DFT results

monoclinic Ag2BiBrF4 (C2/m) by HSE06 hybrid DFT -> computed direct gap Eg^dir 2.62 eV, computed energy gap including spin-orbit interaction 2.12 eV, theoretical density 7.01 g/cm3, formation energy with respect to competing phases 10 meV atom⁻¹
tetragonal Be3Zr2O7 (P-42_1m) by r2SCAN meta-GGA -> total magnetic moment per atom 0.00 μ_B/atom
ScHf2NbCo8 (R3m) by r2SCAN meta-GGA -> V/N 13.4 Å³/atom
triclinic Be2Sn3Se3S3Cl4 (P-1) by HSE06 hybrid DFT -> computed direct gap Eg^dir 1.92 eV
monoclinic In23MoSe30S6 (Cm), (110) surface plane by r2SCAN+rVV10 -> E_surf 0.60 J/m²
KLaS2 (R-3m), (10-14) surface by r2SCAN+rVV10 -> E_surf 0.51 J/m²
CsAgI2 (Pcca) by r2SCAN+rVV10 -> bulk modulus 15 GPa
tetragonal MgIn2SiAs4 (I-42m) by r2SCAN meta-GGA -> bulk modulus 61 GPa
orthorhombic PaS2I (Cmcm) by r2SCAN+rVV10 -> V/N 26.2 Å³/atom
monoclinic Ca5La2Ti8O24 (Pm) by PBE0 -> total magnetic moment per atom 0.00 μ_B/atom
tetragonal NdRuSiH (P4/nmm) by r2SCAN meta-GGA -> ΔHf -0.84 eV per atom
monoclinic strontium nitrate (P2_1/c), (100) surface plane by r2SCAN+rVV10 -> E_surf 0.29 J/m²
monoclinic Ra4Bi2RhIrO10 (C2) by r2SCAN meta-GGA -> total magnetic moment per atom 0.00 μ_B/atom
Ti4CuGa11 (I4/mmm) by r2SCAN meta-GGA -> ΔHf -0.38 eV per atom
orthorhombic Pt4Cu2ZnAl (Cmmm), (011) surface plane by r2SCAN meta-GGA -> non-dissociative H2O adsorption energy with the r2SCAN functional -0.68 eV
cubic Li2PtGa (F-43m) by r2SCAN meta-GGA -> bulk modulus 92 GPa